Calculated properties

- InGa2AlP4 (P1): DD-r²SCANH computed widest band gap in the vicinity of the Fermi level 2.187 eV, computed electronic gap between occupied and empty levels 2.187 eV
- Ca2Cu2AsSb (P-6m2): MS0 (remark: doubtful: the average over energy may be far from the value at the Fermi level itself, and can even change the other way) near-Fermi-level density of states (DOS, window half-width ≈ 0.4 eV) 0.227 states/eV per atom
- K2CdO2 (010) surface (Pbcn), 12.3 Å thick: DFT-HSE06 computed VBM–CBM gap 2.19 eV
- Fe4Pt3Ni (C2/m), Co-for-Pt substitution (Co_Pt) (next to 8 Fe, 2 Ni and 2 Pt), dopant: Co, 16.7%: DFT-HSE06 (remark: doubtful: the cells may be in different spin or electronic states, so their differences needn't come from the stated change) near-Fermi-level density of states (DOS, window half-width ≈ 0.4 eV) 0.338 states/eV per atom, spin polarization around the Fermi energy -45.14 %, total spin magnetic moment of the cell 30.35 Bohr magnetons, highest spin moment of any atom 3.458 Bohr magnetons
- Sb6S4Te5 (C2/m), nanosheet, 2L: rev-vdW-DF2 IP 5.41 eV
- PtSnS (Pca21): DD-RSH-CAM computed widest band gap in the vicinity of the Fermi level 0.798 eV, computed electronic gap between occupied and empty levels 0.798 eV
- Ti4Al (100) surface (Imma), 4.4 Å thick: DFT-r2SCAN surface energy γ 1.99 J/m²
- bcc molybdenum: DFT-r2SCAN a-axis length 3.151 angstrom [experiment: a = 3.15 Å]